Computed values

Calculations on ordered Cd0.5Zn0.5Te (No. 156) with PBE yield a formation energy from the elements of -0.35 eV/atom. Calculations on RuNiGeSi (P21) with PBE yield a formation energy from the elements of -0.42 eV/atom. With optB88-vdW, we obtain for TiVO4 (Pc) (remark: doubtful: it includes the strain energy of another functional's geometry) a formation energy from the elements of -3.06 eV/atom. With PBEsol, we obtain for ordered Ge0.5Sn0.25Si0.25O2 (No. 1) a formation energy from the elements of -1.88 eV/atom. With PW91, we obtain for NaLaZr2O6 (No. 65) (remark: doubtful: it includes the strain energy of another functional's geometry) a formation energy from the elements of -3.28 eV/atom. With LDA, we obtain for ordered WGe0.5Si1.5 (No. 39) a formation energy from the elements of -0.31 eV/atom. With PET-MAD-S 1.6 (machine-learned potential), we obtain for TlSe-type TlInTe2 a formation energy from the elements of -0.51 eV/atom. Calculations on Ga5N2Sb2As (No. 5) with MS2 (remark: doubtful: it includes the strain energy of another functional's geometry) yield a formation energy from the elements of -0.07 eV/atom.